N2O* → N2* + O* on Ir(111) with 2.5 Me-amd per nm², 1.61 nm² cell, Me-amd: N,N'-dimethylacetamidinate
functional: optB88-vdW//rev-vdW-DF2
remark: not checked against measurements
ΔE_r (each adsorbed species calculated separately): -1.89 eV

wurtzite aluminium nitride in No. 186, aluminum-site molybdenum, net spin 0 μB at charge +3 and 1 μB at charge +2
functional: r²SCAN
remark: this method missed its lab check
charge-state transition level (3+/2+) referenced to the VBM: 0.59 eV
charge-state transition level (3+/2+) under the CBM: 4.32 eV